First-principles data

Within DFT-r2SCAN, 2H delafossite cuprous chromite is found to have a net magnetic moment μ of 0.00 μB per atom. Within DFT-r2SCAN, hexagonal zirconium monophosphide (No. 194) is found to have an incompressibility of 142 GPa.